First-principles data

1. orthorhombic Nb₄Ni [#69], (010) surface, 8.6 Å film: DFT (PBEsol) surface energy per unit area 2.36 J m-2
2. orthorhombic caesium calcium bromide (CsCaBr₃) [#63], (100) surface, 8.6 Å film: PET-OMat-S (machine-learned potential) surface energy per unit area 0.24 J m-2
3. cubic TiV₂Ru [#216], (110) surface, 10.6 Å film: r2SCAN+SOC surface energy per unit area 2.61 J m-2
4. cubic MgSc₂Ir [#225], (110) surface, 11.7 Å film: BLYP (remark: doubtful: it includes the strain energy of another functional's geometry) surface energy per unit area 0.88 J m-2
5. tetragonal Ta₂NbGa₂ [#127], (100) surface, 13.7 Å film: BEEF-vdW (remark: doubtful: it includes the strain energy of another functional's geometry) surface energy per unit area 2.64 J m-2
6. rhombohedral TaIr₃ [#166], (0001) surface, 17.8 Å film: MS1 (remark: doubtful: it includes the strain energy of another functional's geometry) surface energy per unit area 2.98 J m-2
7. ZnWN2 [P63/mmc], (11-20) surface, 7.2 Å film: DFT (PBEsol) surface energy per unit area 2.81 J m-2
8. hexagonal Na₂TaVSe₄ [#187], (112̄0) surface, 8.6 Å film: optPBE-vdW (remark: doubtful: it includes the strain energy of another functional's geometry) surface energy per unit area 0.86 J m-2
9. monoclinic FeCo₄Ni₈ [#12], (110) surface, 9.5 Å film: EAM (force field) surface energy per unit area 2.17 J m-2
10. orthorhombic Sr₃Cu₂Ge₃ [#63], (110) surface, 7.9 Å film: PET-OMat-S (machine-learned potential) surface energy per unit area 0.76 J m-2
11. TaW4Mo5 [P4/mmm], (101) surface, 12.4 Å film: DFT-LDA (remark: doubtful: it includes the strain energy of another functional's geometry) surface energy per unit area 4.09 J m-2
12. hexagonal V₄N₂PAs [#187], (112̄0) surface, 4.5 Å film: PET-OMat-S (machine-learned potential) surface energy per unit area 1.59 J m-2
13. tetragonal Co₂Ni₃ [#139], (001) surface, 17.5 Å film: r2SCAN meta-GGA surface energy per unit area 2.53 J m-2
14. orthorhombic Pt₅AgZn₆ [#65], (010) surface, 18.0 Å film: vdW-DF2 (remark: doubtful: it includes the strain energy of another functional's geometry) surface energy per unit area 0.72 J m-2
15. orthorhombic In₃Ga₂PSb₄ [#44], (100) surface, 4.4 Å film: HSE06 hybrid DFT (remark: doubtful: it includes the strain energy of another functional's geometry) surface energy per unit area 0.36 J m-2
16. hexagonal BaRh₂Sn [#194], (101̄0) surface, 7.9 Å film: r2SCAN meta-GGA surface energy per unit area 1.29 J m-2
17. orthorhombic LaPtGa₂Al [#44], (100) surface, 12.8 Å film: HSE06 hybrid DFT (remark: doubtful: it includes the strain energy of another functional's geometry) surface energy per unit area 1.35 J m-2
18. tetragonal LaNbPO [#129], (100) surface, 8.0 Å film: SevenNet-l3i5 (machine-learned potential) surface energy per unit area 1.07 J m-2
19. SnSe3 [P21/m], (100) surface, 16.8 Å film: PET-MAD-S 1.6 (machine-learned potential) surface energy per unit area 0.14 J m-2
20. tetragonal MgZrAg [#129], (100) surface, 11.5 Å film: EAM (force field) surface energy per unit area 1.04 J m-2
21. orthorhombic KNa₄I₅ [#71], (100) surface, 6.9 Å film: PET-OMat-S (machine-learned potential) surface energy per unit area 0.19 J m-2
22. trigonal Ga₄NP₂As [#156], (112̄0) surface, 9.3 Å film: DFT-LDA (remark: doubtful: it includes the strain energy of another functional's geometry) surface energy per unit area 0.44 J m-2
23. tetragonal Ga₆Sn [#125], (100) surface, 8.6 Å film: HSE06 hybrid DFT (remark: doubtful: it includes the strain energy of another functional's geometry) surface energy per unit area 0.58 J m-2
24. Ta₂AlC MAX phase [#194], (101̄0) surface, 10.6 Å film: r2SCAN meta-GGA surface energy per unit area 3.17 J m-2